HSE06 hybrid DFT gives the (101) surface of chalcopyrite CuGaSe2 (I-42d) (ending in Se over Ga, Se and Ga, from the bulk band edges) an ionization potential of 5.6 eV. r2SCAN meta-GGA predicts that a (20-1)-oriented Ca₂SnO₂S₂ surface (No. 12) (Ca termination above O, from the bulk band edges) has an ionization potential of 4.9 eV. HSE06 hybrid DFT predicts that a (110)-oriented MgMnGe₂O₆ surface (No. 15) (O termination above Mn, from the bulk band edges) has an ionization potential of 6.6 eV. HSE06 hybrid DFT gives the (001) surface of Ba3In2O5Cl2 (I4/mmm) (ending in Cl over Ba, from the bulk band edges) an ionization potential of 6.2 eV. r²SCAN+U gives a (001)-oriented Fe₂GeO₄ surface (No. 88) (a half layer of Fe₂O₄ termination above Ge, Fe₂O₄ and Ge, from the bulk band edges) an ionization potential of 6.3 eV. HSE06 hybrid DFT gives a (101)-oriented Cs₂KTiF₆ surface (No. 71) (a half layer of K termination above Cs, from the bulk band edges) (remark: The ionisation energy lies outside the usual range, so it may be wrong) an ionization potential of 2.4 eV. HSE06 hybrid DFT predicts that a (210)-oriented BiMnSnO₆ surface (No. 102) (O termination above O, O (out of BiMnSnO₂) and BiMnSn, from the bulk band edges) has an ionization potential of 6.8 eV. r2SCAN meta-GGA gives the (001) surface of Hf7ZrO16 (P1) (ending in 2 O over 2 O, 2 Hf and HfZr, from the bulk band edges) an ionization potential of 7.9 eV. r2SCAN meta-GGA predicts that a (100)-oriented Ba₂In₂O₅ surface (No. 25) (Ba₂O₂ termination above In₂O₃, from the bulk band edges) has an ionization potential of 2.5 eV. r2SCAN meta-GGA gives a (201)-oriented LaS₂ surface (No. 62) (S termination above S and 2 S, from the bulk band edges) an ionization potential of 4.7 eV. HSE06 hybrid DFT gives a (11-2)-oriented Pr(SO₄)Cl surface (No. 14) (O termination above O, from the bulk band edges) (remark: 4f levels left out) an ionization potential of 8.9 eV. r²SCAN+U gives the (010) surface of Co2(TeO3)F2 (Pnma) (ending in F over Co, from the bulk band edges) an ionization potential of 6.7 eV. HSE06 hybrid DFT gives a (111)-oriented InF₂ surface (No. 15) (F termination above F, from the bulk band edges) an ionization potential of 5.5 eV. HSE06 hybrid DFT gives a (001)-oriented orthorhombic Sr₂Ge surface (No. 62) (Sr termination above Ge, from the bulk band edges) an ionization potential of 2.5 eV. HSE06 hybrid DFT gives the (10-11) surface of BeO (P63/m) (ending in BeO over BeO and BeO, from the bulk band edges) an ionization potential of 8.5 eV. r²SCAN+rVV10 predicts that a (110)-oriented beta-SeO₂ surface (O termination above SeO, from the bulk band edges) has an ionization potential of 7.8 eV. r²SCAN+U predicts that a (0001)-oriented LaMnSbO₆ surface (No. 149) (a half layer of La termination above 3 O, from the bulk band edges) has an ionization potential of 4.8 eV. r²SCAN+U gives a (100)-oriented Mg₂V₃O₈ surface (No. 12) (Mg termination above 2 O, from the bulk band edges) an ionization potential of 4.2 eV. r2SCAN meta-GGA gives a (010)-oriented Rb₂Ga₂O(BO₃)₂ surface (No. 14) (O termination above 2 O, from the bulk band edges) an ionization potential of 6.7 eV. HSE06 hybrid DFT gives the (01-12) surface of K4CdCl6 (R-3c) (ending in Cl over K, from the bulk band edges) an ionization potential of 8.4 eV. r2SCAN meta-GGA gives a (11-20)-oriented 14H-SiC surface (No. 156) (SiC termination above SiC, from the bulk band edges) an ionization potential of 6.1 eV. When SiC (cubic, F-43m) is measured, the ionisation energy is 7 eV (photoemission threshold). HSE06 hybrid DFT predicts that the (10-1) surface of Cu4Ga3AlSe8 (P1) (ending in Cu2Ga2Se4 over Cu2GaAlSe4, from the bulk band edges) has an ionization potential of 5.7 eV. HSE06 hybrid DFT gives a (100)-oriented ordered MgSiAs₀.₅P₁.₅ surface (No. 5) (a half layer of AsP termination above MgSi, from the bulk band edges) an ionization potential of 6.0 eV. r2SCAN meta-GGA gives the (001) surface of orthorhombic Y2TiO5 (Pnma) (ending in YO over O, from the bulk band edges) an ionization potential of 5.7 eV. HSE06 hybrid DFT predicts that the (100) surface of Ge4Se3S (Pmn21) (ending in Ge2SeS over Ge2Se2, from the bulk band edges) has an ionization potential of 4.7 eV. r2SCAN meta-GGA gives a (10-11)-oriented Bi₆IrO₁₂ surface (No. 148) (a half layer of BiO termination above a half layer of O, a half layer of O, a half layer of BiO and BiO, from the bulk band edges) an ionization potential of 5.1 eV. r2SCAN meta-GGA predicts that a (10-1)-oriented Mg₅CrS₆ surface (No. 12) (S termination above Mg₅CrS₄, from the bulk band edges) has an ionization potential of 3.4 eV. r2SCAN meta-GGA predicts that a (01-12)-oriented Ca₃CoIrO₆ surface (No. 167) (O termination above Ca, from the bulk band edges) has an ionization potential of 4.6 eV. HSE06 hybrid DFT gives a (001)-oriented Sr₃Ta₂O₈ surface (No. 15) (a half layer of Sr termination above O, O, Ta, O, O, Sr, O, O, Ta, O, O, 2 Sr and O, from the bulk band edges) an ionization potential of 7.0 eV. r2SCAN meta-GGA predicts that a (001)-oriented Sb₂O(SO₄)₂ surface (No. 92) (O termination above SbO, from the bulk band edges) has an ionization potential of 7.2 eV. HSE06 hybrid DFT predicts that the (010) surface of Bi3O5 (P-1) (ending in Bi over Bi, O and 2 O, from the bulk band edges) has an ionization potential of 4.8 eV. r²SCAN+rVV10 predicts that a (110)-oriented AgCuIn₂Te₂Se₂ surface (No. 5) (Cu termination above Se, from the bulk band edges) has an ionization potential of 5.2 eV.